RbNaSc2S4 (P-6m2) was studied in PET-OMAD-S (machine-learned potential) (remark: without LO-TO splitting), where its highest optical phonon frequency at Γ equals 369 cm^-1.
yttrium scandium aluminum nitride (Y2Sc2AlN5) (R3m, rhombohedral) (+2% strain along [1-100], no Poisson relaxation) was studied in r²SCAN (remark: without LO-TO splitting), where its highest optical phonon frequency at Γ equals 652 cm^-1.
Within HSE, Ru2NiAl3 (P-3m1) (at 5 GPa) (remark: without LO-TO splitting) is found to have a highest optical phonon frequency at Γ of 377 cm^-1.
cesium silver oxide (CsAgO2) (C2/c, monoclinic) was studied in HSE (remark: without LO-TO splitting), where its highest optical phonon frequency at Γ equals 611 cm^-1.
Within HSE, barium gold phosphide (BaAu2P4) (Fddd, orthorhombic) (remark: without LO-TO splitting) is found to have a highest optical phonon frequency at Γ of 470 cm^-1.
zirconium copper aluminum silicide (Zr3CuAl3Si2) (P-62m, hexagonal) was studied in GGA-PBEsol (remark: without LO-TO splitting), where its highest optical phonon frequency at Γ equals 369 cm^-1.
IrPS (P213, cubic) (under uniaxial strain of +2.4% in the [001] direction) was studied in HSE (remark: without LO-TO splitting), where its highest optical phonon frequency at Γ equals 486 cm^-1.
Within HISS, calcium iridium silicide (Ca2Ir3Si) (R-3m, rhombohedral) (remark: without LO-TO splitting) is found to have a highest optical phonon frequency at Γ of 299 cm^-1.